Q: What does PBEsol give for the point defect Cd_Ga (next to 1 As and 3 P) in hexagonal AsGa3P2 (#186) (1 out of 24)?
A: The ΔE_sub is 1.2 eV.

Q: What does LDA give for the point defect Ge_As (next to 2 Al and 2 B) in monoclinic Al3As5B2 (#8) (1 out of 25) (remark: doubtful: it includes the strain energy of another functional's geometry)?
A: The ΔE_sub is 1.1 eV.

Q: What does MACE-MPA-0 (machine-learned potential) give for Pt substituting for Pd (site 1 of 3) in La2Pd4Ga3Al (C222) (1 in 12) (remark: doubtful: it relaxed to a cell whose proportions differ from the given one's by over 8%)?
A: The ΔE_sub is -0.4 eV.

Task: estimate the PET-OMat-S (machine-learned potential) result for the point defect Fe_Ga (site 2 of 3) in monoclinic AlAs7Ga3In3 (#8) (1 out of 9).
Answer: ΔE_sub 1.7 eV

Q: What does HSE06 give for the point defect Cr_Fe in monoclinic B4FeMn3 (#6) (1 out of 4) (remark: doubtful: it includes the strain energy of another functional's geometry)?
A: The ΔE_sub is -0.1 eV.

Q: What does PBEsol give for Mg substituting for Ag in Ba2AgZn4Ge3 (P-4m2) (1 in 4)?
A: The ΔE_sub is 0.1 eV.

Task: estimate the HSE06 result for the point defect Cu_Au (site 4 of 4) in triclinic Au8Ca3Si3 (#2) (1 out of 16) (remark: doubtful: it includes the strain energy of another functional's geometry).
Answer: ΔE_sub 0.2 eV

Q: What does r2SCAN give for Ca substituting for Zn in wurtzite ZnS (P63mc) (1 in 18)?
A: The ΔE_sub is -1.7 eV.

Task: estimate the HSE06 result for the point defect P_As in cubic As3Ir (#204) (1 out of 24).
Answer: ΔE_sub -0.2 eV

Task: estimate the r²SCAN+rVV10 result for the point defect Fe_Cu (9-fold site) in trigonal Cu4Sc3Sn2 (#157) (1 out of 12).
Answer: ΔE_sub 1.1 eV

Q: What does optB86b-vdW give for the point defect Pt_Mo (10-fold site) in monoclinic Al4Mo (#8) (1 out of 6) (remark: doubtful: it includes the strain energy of another functional's geometry)?
A: The ΔE_sub is -0.8 eV.

Q: What does LDA give for Nb substituting for Hf in Hf2Ni2AlSb (Fdd2) (1 in 8) (remark: doubtful: it includes the strain energy of another functional's geometry)?
A: The ΔE_sub is 1.2 eV.

Task: estimate the HSE06 result for Bi substituting for Sb (next to 4 Ga) in GaAlAsSb (P3m1) (1 in 9) (remark: doubtful: it includes the strain energy of another functional's geometry).
Answer: ΔE_sub 0.6 eV

Q: What does PBEsol give for C substituting for O in BaLaO (P4/nmm) (1 in 8) (remark: doubtful: it relaxed to a cell whose proportions differ from the given one's by over 8%)?
A: The ΔE_sub is 5.8 eV.

Task: estimate the r2SCAN result for the point defect Zr_La in trigonal Ge2Ir2LaMg (#164) (1 out of 6) (remark: doubtful).
Answer: ΔE_sub 3.2 eV

Q: What does MACE-MPA-0 (machine-learned potential) give for Al substituting for Co (site 3 of 3) in Co3Pt2Pd2Ni (P-4m2) (1 in 12)?
A: The ΔE_sub is -2.1 eV.

Q: What does rVV10 give for the point defect Pt_W (12-fold site) in A15 W (1 out of 32)?
A: The ΔE_sub is -0.3 eV.

Q: What does r2SCAN give for the point defect Ge_Ga in tetragonal CdGa2O4 (#111) (1 out of 8) (remark: doubtful)?
A: The ΔE_sub is 1.3 eV.

Task: estimate the PET-OMat-S (machine-learned potential) result for the point defect Ni_Ir (site 3 of 3) in orthorhombic B4Ca2Ir5 (#69) (1 out of 15).
Answer: ΔE_sub 0.8 eV

Task: estimate the PBEsol result for the point defect In_Pb (site 4 of 4) in monoclinic Pb4Se2Sn3Te5 (#8) (1 out of 12).
Answer: ΔE_sub 0.4 eV

Task: estimate the PBEsol result for the point defect Cu_Pb in trigonal Ga3Ge2O14Pb3Sb (#150) (1 out of 6).
Answer: ΔE_sub 2.8 eV

Q: What does r2SCAN give for the point defect Pb_Ga in hexagonal Ga3La (#194) (1 out of 18)?
A: The ΔE_sub is 0.7 eV.

Task: estimate the r²SCAN+SOC result for the point defect Sb_Si in chalcopyrite P2SiZn (#122) (1 out of 8).
Answer: ΔE_sub 2.4 eV

Q: What does r2SCAN give for As substituting for Cu in Cu (Fm-3m) (1 in 27) (remark: doubtful)?
A: The ΔE_sub is 0.3 eV.

Task: estimate the SOGGA result for the point defect Pd_Pt (site 2 of 3) in rhombohedral La3Pt4 (#148) (1 out of 16) (remark: doubtful: it includes the strain energy of another functional's geometry).
Answer: ΔE_sub 0.4 eV

Task: estimate the r²SCAN+SOC result for Mo substituting for W (14-fold site) in Ta3W4Cr (P4/mmm) (1 in 16).
Answer: ΔE_sub -0.1 eV

Q: What does HSE06 give for the point defect Ni_Pt in tetragonal BLa2Pd4Pt2 (#139) (1 out of 8)?
A: The ΔE_sub is 1.5 eV.

Q: What does PET-OMat-S (machine-learned potential) give for the point defect Co_Ru in tetragonal PRu2SiSr (#107) (1 out of 10)?
A: The ΔE_sub is 0.3 eV.

Task: estimate the PET-MAD-S 1.6 (machine-learned potential) result for Sb substituting for Mo in TiV2MoN4 (P3m1) (1 in 4).
Answer: ΔE_sub 5.3 eV

Task: estimate the PBEsol result for Zr substituting for La in CaLaPd5P2 (P4/mmm) (1 in 4).
Answer: ΔE_sub 1.6 eV

Task: estimate the vdW-DF2 result for the point defect Te_Al in rhombohedral AlBiO3 (#161) (1 out of 8) (remark: doubtful: it includes the strain energy of another functional's geometry).
Answer: ΔE_sub 8.9 eV

Task: estimate the LDA result for S substituting for Te in PdTe2 (P-3m1) (1 in 36) (remark: doubtful: it includes the strain energy of another functional's geometry).
Answer: ΔE_sub 0.2 eV